* Rb₂FeCl₄ (I4/mmm): r2SCAN+U+rVV10 largest spin moment within a sphere 3.59 μB
* CaLaMg2Co (P4/mmm): r²SCAN largest spin moment within a sphere 0.81 μB
* Ca₂VH₆ (Fm3̄m): r²SCAN largest spin moment within a sphere 1.56 μB
* Tl₃Pu₃HfS₈ (R3̄m): r2SCAN+rVV10 largest spin moment within a sphere 4.71 μB
* MgFePt₂ (P4/mmm): r²SCAN largest spin moment within a sphere 3.40 μB
* CaCoPdSi₂ (I4̄m2): r²SCAN largest spin moment within a sphere 1.24 μB
* caesium tetrachloroferrate(III) (Pnma): r2SCAN+U+rVV10 largest spin moment within a sphere 3.90 μB, best other order less best altermagnet -0.7 meV per magnetic atom
* La₃CoSn₃ (C2/m): r²SCAN largest spin moment within a sphere 1.83 μB